CuGeAsSe (R3m) by SevenNet-l3i5 (machine-learned potential) => elastic constant C44 16.68 GPa, Poisson's ratio (Hill average) 0.351, longitudinal speed of sound in a polycrystal 3.862 km/s, transverse speed of sound in a polycrystal 1.851 km/s, elastic Debye temperature 218.7 K
tetragonal TaAlW6 (P4/mmm) by PBEsol (remark: without LO-TO splitting) => highest zone-center phonon 311 cm-1
tetragonal ordered GaP0.2As0.8 (I-4m2), +1.6% equibiaxial strain in (001) by r2SCAN => calculated smallest direct gap 0.956 eV [experiment: unstrained GaP0.2As0.8 (alloy, F-43m): band gap 1.65 eV (300 K, direct, electroreflectance)]
Na2CaGeCl6 (R3), -2.25% biaxial strain in the (0001) plane, other dimensions held by DD-PBE0 => calculated band gap 6.23 eV
orthorhombic Rb2PN5 (Fmmm) by r2SCAN => calculated band gap 2.28 eV
tetragonal MgCu2SiS4 (I-42m), +0.75% equibiaxial strain in (001) by mBEEF => energy relative to the unstrained cell 0.476 meV/atom, mean in-plane stress, positive in tension 0.958 GPa
tetragonal BaIr2P2 (I4/mmm), using the BaIr2As2 cell parameters by PBEsol => resistivity at 300 K 42.6 μΩ cm
monoclinic CrCuTe4 (P2/m), +3% equibiaxial strain in (100) by PBEsol+SOC => magnetic moment 0.47 μB/atom
rhombohedral ordered InAs0.8Sb0.2 (R3m) by PBEsol => lowest optical phonon at the zone centre (negative if imaginary) 26.82 cm⁻¹
tetragonal BaInN (P4/nmm) by r2SCAN => volume 24.0 Å³/atom
monoclinic Ru3Al5 (P2/m) by HSE06 => elastic Debye temperature 441.2 K
monoclinic ZnAl2SiN4 (Pm) by r2SCANh => calculated smallest direct gap 3.821 eV
monoclinic Zn3AsBr3 (Pm) by PBEsol (remark: doubtful) => static dielectric constant 9.0
CsOsF6 (R-3m) by B1WC => largest spin moment on one atom 2.269 μB
trigonal BeZn5Te6 (P3m1) by PBEsol => formation energy -0.37 eV/atom
hexagonal Gd2O3, (10-10) plane strained biaxially by -3.6%, remaining dimensions unchanged by PBEsol => mean distance to the nearest neighbour 2.247 Å, shortest distance from O to its first shell of neighbours 2.188 Å, longest distance from O to its first shell of neighbours 2.556 Å
orthorhombic ordered Ge0.5Si0.5O2 (Cmmm), 6 GPa by rigid-ion Morse (force field) => volume 8.7 Å³/atom
trigonal Ta5NbS6 (P-31m) by LDA => density of states within about 0.4 eV of the Fermi level 0.552 states/eV per atom, energy of mixing from NbS and TaS in the P63/mmc structure -2.044 meV/atom
Au3NbSeS2Te (Cm) by HISS => electron effective mass 0.34 m_e
tetragonal CaAl2Cu4 (I4/mmm) by r2SCAN => density 5.551 g/cm³, mean distance to the nearest neighbour 2.521 Å, lattice constant a 6.350 Å, lattice constant c 5.167 Å, mean distance from the Al site to its 10 nearest neighbours 2.632 Å
monoclinic ordered Cd0.25Zn0.25Hg0.5Se0.75Te0.25 (Cm) by PBEsol => transverse speed of sound in a polycrystal 1.506 km/s, elastic Debye temperature 165.4 K
Ga2AsP (P-4m2), 2 + 2 superlattice by GFN1-xTB (tight binding) => volume 23.2 Å³/atom
tetragonal CdSiBi2 (I-42d), -1% [100] uniaxial strain by PET-OMat-S (machine-learned potential) (remark: without LO-TO splitting) => highest zone-center phonon 281 cm-1
orthorhombic ordered BaPdTe0.75Se0.25 (Imm2) by PBEsol => formation energy -1.22 eV/atom
orthorhombic Ca2ZnNi2 (Immm), (100) plane strained biaxially by +1.6%, remaining dimensions unchanged by PBEsol (remark: without LO-TO splitting) => highest zone-center phonon 214 cm-1
tetragonal AcZn2VN4 (I-42m), +1% [001] uniaxial strain by HSE06 => calculated band gap 2.36 eV
MnPt5Fe2 (I4/mmm) by HSEsol (remark: not the ground state) => calculated band gap 0.00 eV
SnSi3 (Cm), +3% biaxial strain in the (001) plane by PBEsol => lowest optical phonon at the zone centre (negative if imaginary) 59.15 cm⁻¹
cubic Ti6InPb (Pm-3) by PBEsol => bulk modulus 118 GPa
tetragonal YCo2P2 (I4/mmm), -0.8% equibiaxial strain in (100) by r2SCAN => lowest optical phonon at the zone centre (negative if imaginary) 167.8 cm⁻¹
rhombohedral InB3Sb2As2 (R3m) by PBEsol => formation energy 0.31 eV/atom
orthorhombic In2Ga3N2As3 (Imm2) by PBEsol => formation energy -0.05 eV/atom